Simulation summary

## Hf3SnO8 (space group P2)
r2SCAN meta-GGA results
energy of formation: -3.31 eV/atom

## As8F48N8S15Te (space group Cm)
rev-vdW-DF2 results
net moment: 0.00 μB/atom

## TeSO4 (space group Cc)
r2SCAN+rVV10 results
volume: 14.4 Å³/atom

## O16RhSn11Sr4 (space group P1)
r2SCAN meta-GGA results
remark: the magnetic order is undecided
net moment: 0.03 μB/atom

## cubic AsBaPt (520)
r2SCAN meta-GGA results
work function: 3.03 eV

## double perovskite Ca2NiO6W
a search for hops corrected in HSE06 (with a learned potential, which alone relaxed some or all structures) results
migration barrier for interstitial Cu along the easiest path, by HSE06: 0.369 eV

## Rb2SrBr4 (space group Pbam)
r2SCAN+U ΔSCF, scaled to measurement results
estimated energy of Ce³⁺'s lowest 4f-5d absorption: 3.51 eV

## BaMg6Si2 (space group C2/m)
r2SCAN meta-GGA results
energy of formation: -0.14 eV/atom

## Bi4CsSe7 (space group C2/m)
r2SCAN+rVV10 results
energy of formation: -0.57 eV/atom

## N4ScTa3 (space group Pm-3m)
r2SCAN meta-GGA results
shear modulus: 153 GPa
Young's modulus: 397 GPa

## AsHf (010) (space group Cmcm)
r2SCAN meta-GGA results
surface energy: 1.18 J/m2

## OsSiZr (11-21) (space group P-62m)
r2SCAN meta-GGA results
surface energy: 2.13 J/m2

## Sr2ZnS3 (space group Pnma), (001) surface
r2SCAN meta-GGA results
surface energy: 0.52 J/m2

## As2Ni2O8Sr (space group I41cd)
r2SCAN+U results
shear modulus: 54 GPa
Young's modulus: 139 GPa

## BeSiAsP (space group I212121)
HSE06 hybrid DFT results
energy of formation: -0.37 eV/atom

## BiO3Tl (space group R3c)
HSE06 with spin-orbit coupling where it matters, over all directions results
mean electron mass: 1.66 m_e